DFT results

compound	system	theory	remark	H binding energy, E_F at the valence band top of GaN, reference interstitial H 4.9 Å into GaN, positive when bound [eV]	E_b (positive = bound) vs. H_i at 4.9 Å depth in GaN, E_F = (E_V + E_C)/2 of GaN [eV]	binding energy (positive if bound) relative to interstitial H 4.9 Å into the GaN, Fermi level at the CBM of GaN [eV]
Mg on Ga's site with added H near the interface of Si3N4 on the polar faces of GaN	3.2 Å into the GaN from interface 1, the Ga face, (0001), of GaN against Si3N4	DFT (r2SCAN)	one site in one model; its depth differs with its charge; not checked against measurements	1.59	1.59	1.59